## amorphous Al2O3 with 7.2×10¹⁴ F atoms/cm², reaction Al* + 3 F* + 3 SiCl4(g) → Al vacancy + AlCl3(g) + 3 SiFCl3(g) at a top Al atom (originally bonded to 2 O and 2 F), 1.11 nm² surface cell
rev-vdW-DF2//r²SCAN+rVV10 results
remark: r2SCAN+rVV10 missed its lab check on which materials etch; one patch of a glass that a learned potential made; the surface is metastable, as it has a lower form
overall energy of reaction per atom etched: 2.04 eV

## Cl-terminated (-111) surface of monoclinic HfO2 with 9.2 Cl atoms per nm², reaction Hf* + 4 Cl* + PMe3(g) → Hf vacancy + HfCl4(PMe3)(g) at a top Hf atom (originally bonded to 4 O and 3 Cl), 1.31 nm² surface cell
ωB97M-V//r²SCAN+rVV10 results
remark: not checked against measurements; includes the strain of a crowded layer; may include a rearrangement of the surface
overall energy of reaction per atom etched: 0.69 eV

## surface site with coordination number 5 on α-AlF3(01-12), reaction Al* + 3 F* + HI(g) → Al vacancy + AlF2I(g) + HF(g) at a top Al atom (originally bonded to 5 F), 1.92 nm² surface cell
r²SCAN+rVV10 results
remark: this method missed its lab check on which materials etch
overall energy of reaction per atom etched: 6.01 eV